Calculated properties

formula; symmetry; case; method; remark; change in the relaxed work of separation per Si atom (its segregation energy from the crystal to the new surface, negative if it embrittles) [eV]; relative change in the relaxed work of separation (from the pure crystal's) [%]
molybdenum; Im-3m; brittle cleavage along a (100) sheet of Si solutes occupying Mo lattice sites, Γ_Si = 2.52 nm⁻² (1 per 4 primitive 2D cells), cell charge q = 0, cleaved between atomic planes spaced by 1.58 Å; PBEsol on rescaled r2SCAN geometries; "the same calculation in r2SCAN missed its lab check; may be of another magnetic state"; -1.27; -7.3